At the r2SCAN level, O vacancy in the vicinity of the a-SiO2/a-HfO2 interface (5.5 Å into the amorphous HfO2 from interface 1, total charge 0, reaction: the O vacancy + H2 → 2 H on its cations) (remark: one path at one site in one model; not checked against measurements) shows an initial-state energy on the reaction path, measured from the bare neutral site and isolated H2 of 0.41 eV, a TS energy referenced to the separated reactants, neutral site and gas-phase H2 of 0.48 eV and a final-state energy on the reaction path, measured from the unreacted neutral site and isolated H2 of -1.79 eV.

At the RPBE level, intact Zn–O bond near the amorphous HfO2/amorphous InGaZnO4 interface (0.4 Å into the amorphous HfO2 from interface 1, total charge 0, reaction: Zn-O + H2 → Zn-H + H-O) (remark: one path at one site in one model; the reactants have a lower arrangement; not checked against measurements) shows an initial-state energy on the reaction path, measured from the bare neutral site and isolated H2 of 1.92 eV.

According to RPBE, intact Hf–O bond near the amorphous HfO2/amorphous In3GaZn2O8 interface (1.7 Å into the amorphous HfO2 from interface 2, total charge 0, reaction: Hf-O + H2 → Hf-H + H-O) (remark: one path at one site in one model; not checked against measurements) has an initial-state energy on the reaction path, measured from the bare neutral site and isolated H2 of 1.41 eV, a TS energy referenced to the separated reactants, neutral site and gas-phase H2 of 2.44 eV and a final-state energy on the reaction path, measured from the unreacted neutral site and isolated H2 of 1.98 eV.

According to HSE06, O vacancy in the vicinity of the a-InGa3Zn2O8/a-HfO2 interface (2.6 Å into the amorphous InGa3Zn2O8 from interface 2, total charge 0, reaction: the O vacancy + H2 → 2 H on its cations) (remark: one path at one site in one model; the H2 is bound to the site; not checked against measurements) has an initial-state energy on the reaction path, measured from the bare neutral site and isolated H2 of 1.10 eV, a TS energy referenced to the separated reactants, neutral site and gas-phase H2 of 1.52 eV and a final-state energy on the reaction path, measured from the unreacted neutral site and isolated H2 of 0.32 eV.